formula	space group	case	functional	remark	electron affinity [eV]
Cu2HgGeS3Se	Cm	(010) surface, 3.9 Å film	PBEsol	-	4.7
RbSb	P212121	(001) surface, 6.4 Å film	r2SCAN	-	1.2
Sc2Se3	P21/m	(010) surface, 3.8 Å film	HSE06	-	3.9
LaOH	F-43m	(110) surface, 9.9 Å film	r2SCAN+rVV10	-	1.0
LiTlSe2 (110) surface	I-42d, No. 122	thickness t = 6.3 Å	WC	-	4.4
InGa3AlSb5	Cm	(010) surface, 8.8 Å film	r2SCAN+D3(BJ)	-	3.9
rhombohedral CrCl3	R-3	sheet, 2 layers	r2SCAN	-	4.9
RbAmO2F2 (11-20) surface	R-3m, No. 166	thickness t = 4.2 Å	r2SCAN	-	3.2
La4N2O3 (010) surface	C2/m, No. 12	thickness t = 5.5 Å	HSE06	-	1.7
AlOCl (aluminum oxychloride)	Pca21, No. 29	free-standing 2D crystal, 1-layer slab	rVV10	-	4.1
KCdAs (100) surface	P4/nmm, No. 129	thickness t = 11.3 Å	LDA	-	3.5
SrGaP (110) surface	Pnma, No. 62	thickness t = 7.7 Å	HISS+SOC	-	2.9
Pb3Se2Te (10-10) surface	P-3m1, No. 164	thickness t = 11.4 Å	optB88-vdW	-	4.1
SrRuPF (100) surface	P4/nmm, No. 129	thickness t = 4.0 Å	HISS	-	3.7
Zn4SSe3	P3m1	(11-20) surface, 5.9 Å film	PBEsol+D3(BJ)	-	3.5
PtOF2	-	Cl on the F site (2-fold site) in a sheet, 1-in-16 replacement	PBEsol	doubtful: the cell isn't fully relaxed	7.7
ordered RbCl0.8I0.2 (100) surface	C2/m, No. 12	thickness t = 6.8 Å	PBEsol	-	1.7
GaSiO3	P-31m	(10-11) surface, 10.1 Å film	MS-B86bl	-	3.3
InGaNAs	Cm	(010) surface, 3.7 Å film	PBEsol	-	3.8
Cd2Hg3S2Te3 (11-20) surface	R3m, No. 160	thickness t = 4.4 Å	HISS	-	3.5
LiO2Cl	-	Br substituting for Cl in a sheet, 1 in 8	LDA	doubtful	1.6
Rb2CdF2Cl2	-	(100) film, about 9 Å thick (on the ordered crystal's own axes), with Zn for the outermost Cd	r2SCAN	-	1.9
ordered WS1.5Te0.5	-	free-standing 2D crystal	rMGGAC	doubtful	4.3
Hf3TiS5Se3	-	neutral Hf vacancy defect (site 2 of 3) in a sheet, 36 atoms/cell	HISS	doubtful	4.9